According to GGA-PBEsol, a (001)-oriented B4 Fe2 Mo1 surface [Immm] (18.8 Å slab) has an electron work function of 4.68 eV.
According to DFT-LDA, a (100)-oriented Ni1 Pt1 Si2 surface [Pmn21] (5.2 Å slab) has an electron work function of 4.78 eV.
According to GGA-PBEsol, a (100)-oriented Gd1 Ni1 Si1 surface [P4/nmm] (8.0 Å slab) has an electron work function of 3.27 eV.
At the vdW-DF2 level, a (001)-oriented Co1 Ni1 Si2 surface [P21] (4.4 Å slab) shows an electron work function of 4.74 eV.